DFT results

When cadmium diarsenide (CdAs₂) (space group I4₁22) (-1.6% strain applied along the [110] axis) is calculated with DFT (PBEsol), the elastic strain energy is 1.378 meV atom⁻¹ and the σ_uniaxial (tensile > 0) is -0.999 GPa.

When LaGeN₂F (space group Cmcm) (-2.4% strain along the [100] axis, no transverse cell relaxation) is calculated with DFT (PBEsol), the elastic strain energy is 3.564 meV atom⁻¹ and the σ_uniaxial (tensile > 0) is -3.164 GPa.

We ran rev-vdW-DF2 on 3R-WSe2 (space group R3m) (+0.5% biaxial strain in the (0001) plane) and found that its elastic strain energy is 0.528 meV atom⁻¹ and its average of the two in-plane principal stresses (tension taken as positive) is 1.093 GPa.

When FeRuTiGe (space group F4̄3m) (+1.5% strain applied along the [001] axis) is calculated with revTPSS, the elastic strain energy is 1.609 meV atom⁻¹ and the σ_uniaxial (tensile > 0) is 4.846 GPa.

We ran DFT (PBEsol) on Be4Se3O (space group P-43m) (-2% uniaxial strain along [110]) and found that its elastic strain energy is 3.110 meV atom⁻¹ and its σ_uniaxial (tensile > 0) is -3.591 GPa.

When AlGd₃C (space group Pm3̄m) (-2.4% biaxial strain parallel to (001)) is calculated with SevenNet-0 (machine-learned potential), the elastic strain energy is 14.70 meV atom⁻¹ and the average of the two in-plane principal stresses (tension taken as positive) is -4.351 GPa.

We ran vdW-DF3-opt2 on CuCaTeF (space group P4/nmm) (+1.5% biaxial strain parallel to (001)) and found that its elastic strain energy is 2.016 meV atom⁻¹ and its average of the two in-plane principal stresses (tension taken as positive) is 1.305 GPa.

We ran LDA+U on cubic zinc monoselenide (+2.25% strain along the [110] axis, no transverse cell relaxation) and found that its elastic strain energy is 3.620 meV atom⁻¹ and its σ_uniaxial (tensile > 0) is 2.604 GPa.

We ran optB88-vdW on Li2O (space group Fm-3m) (+4.5% shear strain between [001] and [110]) and found that its elastic strain energy is 2.991 meV atom⁻¹ and its shear component of the stress tensor is 2.589 GPa.

We ran MACE-MPA-0 (machine-learned potential) on Tl₃NaBr₄ (space group Cmmm) (+3% strain along the [010] axis, no transverse cell relaxation) and found that its elastic strain energy is 3.286 meV atom⁻¹ and its σ_uniaxial (tensile > 0) is 0.894 GPa.

We ran TM on SnAg₂BaS₂Se₂ (space group C2) (-1% biaxial strain parallel to (001)) and found that its elastic strain energy is 0.831 meV atom⁻¹ and its average of the two in-plane principal stresses (tension taken as positive) is -0.515 GPa.

We ran DFT (PBEsol) on Zn₂K₃RbAs₂H₂ (space group Pm) (-3.6% strain along the [001] axis, no transverse cell relaxation) and found that its elastic strain energy is 2.757 meV atom⁻¹ and its σ_uniaxial (tensile > 0) is -0.959 GPa.

When AlB₂N₃ (space group P4̄m2) (+0.5% biaxial strain parallel to (001)) is calculated with r2SCAN meta-GGA, the elastic strain energy is 0.612 meV atom⁻¹ and the average of the two in-plane principal stresses (tension taken as positive) is 3.204 GPa.

We ran r2SCAN meta-GGA on Al₄InPAs₄ (space group R3m) (-0.75% strain applied along the [0001] axis) and found that its elastic strain energy is 0.554 meV atom⁻¹ and its σ_uniaxial (tensile > 0) is -1.010 GPa.

When beta-dialuminium titanium pentaoxide (+2.4% strain applied along the [010] axis) is calculated with DFT (PBEsol), the elastic strain energy is 4.903 meV atom⁻¹ and the σ_uniaxial (tensile > 0) is 6.415 GPa.

When BiCa₂Sb₂ (space group Immm) (-2.4% biaxial strain parallel to (100)) is calculated with PET-MAD-S 1.6 (machine-learned potential), the elastic strain energy is 8.119 meV atom⁻¹ and the average of the two in-plane principal stresses (tension taken as positive) is -1.824 GPa.

We ran DFT (PBEsol) on β-beryllium monoxide (+4.5% strain along the [100] axis, no transverse cell relaxation) and found that its elastic strain energy is 14.51 meV atom⁻¹ and its σ_uniaxial (tensile > 0) is 14.20 GPa.

When 15R-carborundum (+1.6% strain along the [112̄0] axis, no transverse cell relaxation) is calculated with DFT (PBEsol), the elastic strain energy is 3.977 meV atom⁻¹ and the σ_uniaxial (tensile > 0) is 7.595 GPa.

We ran r2SCAN meta-GGA on lanthanum oxyselenide (La₂O₂Se) (space group I4/mmm) (+1% biaxial strain parallel to (001)) and found that its elastic strain energy is 2.157 meV atom⁻¹ and its average of the two in-plane principal stresses (tension taken as positive) is 1.769 GPa.

When HgMgLi₂F₆ (space group R3) (+2% strain applied along the [0001] axis) is calculated with DFT (PBEsol), the elastic strain energy is 0.794 meV atom⁻¹ and the σ_uniaxial (tensile > 0) is 1.126 GPa.

When SrRbCO₃F (space group P6̄m2) (+2% biaxial strain parallel to (101̄0)) is calculated with MS0, the elastic strain energy is 3.145 meV atom⁻¹ and the average of the two in-plane principal stresses (tension taken as positive) is 1.704 GPa.

We ran r2SCAN meta-GGA on NbTaMg₄N₆ (space group Cm) (+2.4% biaxial strain parallel to (100)) and found that its elastic strain energy is 8.756 meV atom⁻¹ and its average of the two in-plane principal stresses (tension taken as positive) is 4.442 GPa.

We ran DFT (PBEsol) on SnZnCdSe₄ (space group I4̄) (+1% biaxial strain parallel to (001)) and found that its elastic strain energy is 0.712 meV atom⁻¹ and its average of the two in-plane principal stresses (tension taken as positive) is 0.425 GPa.

When Hg₂CuBS₄ (space group I4̄) (+0.75% strain applied along the [100] axis) is calculated with DFT (PBEsol), the elastic strain energy is 0.187 meV atom⁻¹ and the σ_uniaxial (tensile > 0) is 0.427 GPa.

We ran r2SCAN meta-GGA on Sr2MgSb2 (space group Cmc21) (-2.4% uniaxial strain along [001], other dimensions held) and found that its elastic strain energy is 2.436 meV atom⁻¹ and its σ_uniaxial (tensile > 0) is -0.946 GPa.

We ran DFT (PBEsol) on Ga₂Se₂Te (space group I4₁md) (-2% strain applied along the [001] axis) and found that its elastic strain energy is 1.321 meV atom⁻¹ and its σ_uniaxial (tensile > 0) is -0.756 GPa.

When CaMgO2 (space group Pmmn) (+2.4% biaxial strain in the (001) plane) is calculated with r²SCAN+D3(BJ)-ATM, the elastic strain energy is 11.80 meV atom⁻¹ and the average of the two in-plane principal stresses (tension taken as positive) is 6.642 GPa.

We ran r2SCAN meta-GGA on AlGa₃NAs₃ (space group Pm) (+1% biaxial strain parallel to (001)) and found that its elastic strain energy is 2.265 meV atom⁻¹ and its average of the two in-plane principal stresses (tension taken as positive) is 1.859 GPa.

When orthorhombic stannous sulfide (space group Pnma) (-3% biaxial strain parallel to (001)) is calculated with MACE-MPA-0 (machine-learned potential), the elastic strain energy is 4.645 meV atom⁻¹ and the average of the two in-plane principal stresses (tension taken as positive) is -1.020 GPa.

We ran DFT (PBEsol) on Sn₂CdPbSe₄ (space group P2/m) (-0.8% biaxial strain parallel to (001)) and found that its elastic strain energy is 0.745 meV atom⁻¹ and its average of the two in-plane principal stresses (tension taken as positive) is -0.580 GPa.

We ran DFT-LDA on rock-salt tantalum(IV) carbide (+3% strain applied along the [110] axis) (remark: doubtful) and found that its elastic strain energy is 13.90 meV atom⁻¹.

We ran PET-OMat-S (machine-learned potential) on Ga3P2As (space group I-4m2) (-3% biaxial strain in the (001) plane, other dimensions held) and found that its elastic strain energy is 21.25 meV atom⁻¹ and its average of the two in-plane principal stresses (tension taken as positive) is -5.531 GPa.